formula	case	method	proportion of N 2p character in the vertically ionised molecular orbital [%]	proportion of H 1s character in the vertically ionised molecular orbital [%]	rms radius of the hole orbital for vertical ionization [Å]
gaseous Al(OH)(Me-amd)2	name: bis(N,N'-dimethylacetamidinato)(hydroxo)aluminium	ωB97M-V//ωB97X-D3(BJ)	86	10	1.8